Simulation summary

orthorhombic NaAuTe (space group Cmcm), constrained to the CuAuTe lattice by optB88-vdW => near-Fermi-level density of states (DOS, window half-width ≈ 0.2 eV) 0.273 states/eV per atom
TmEuAu8B2 (space group P6/mmm) by PBE+U => cell volume per atom 18.7 Å3/atom
rhombohedral ordered SnS0.2Se0.8 (space group R-3m), -1% equibiaxial strain in (0001) by PET-OMAD-S (machine-learned potential) => strain energy 0.810 meV atom⁻¹, direction-averaged in-plane stress σip (positive for tension) -0.499 GPa
hexagonal WP (space group P-6m2), +3% equibiaxial strain in (0001) by PBEsol => cell parameter a 3.309 angstrom, c 3.131 angstrom, calculated density 12.01 g/cm3, mean nearest-neighbour distance 2.470 angstrom, min. P–1NN distance 2.470 angstrom, d_max from P to its first coordination shell 2.470 angstrom; vs measured: unstrained WP (Pnma): density = 12.365 g/cm³ (X-ray)
rhombohedral Au5Sn (space group R32), -1.5% equibiaxial strain in (0001) by LAK => near-Fermi-level density of states (DOS, window half-width ≈ 0.2 eV) 0.244 states/eV per atom
trigonal VSnSe4 (space group P-3m1), -2.4% equibiaxial strain in (0001) by PBE+D3(BJ) => net magnetization 0.18 μB/atom
MoSe2, 2D form by LDA => mean 2D Young's modulus 116.6 N/m
rock-salt TiN (space group Fm-3m), +3.6% shear strain between [110] and [001] by PBE => min. optical phonon freq. at Γ (imag. as negative) 499.0 cm⁻¹
ferroelectric LiNbO3 (space group R3c), -1% biaxial strain in the (10-10) plane by PBEsol => εs 38.7; vs measured: unstrained LiNbO3 (R3c): static permittivity = 28 (single crystal, along polar axis)
orthorhombic GaAlNAs (space group Pmm2), constrained to the GaAlNSb lattice by r2SCAN => near-Fermi-level density of states (DOS, window half-width ≈ 0.2 eV) 0.228 states/eV per atom, average band velocity magnitude at EF 8.241 10⁵ m/s
orthorhombic Rh3Pt (space group Imm2) by revTPSS (remark: doubtful: it includes the strain energy of another functional's geometry) => heat of formation 0.06 eV per atom
tetragonal ordered In0.5Al0.5N (space group I-42d) by PET-MAD-S 1.6 (machine-learned potential) => heat of formation -0.85 eV per atom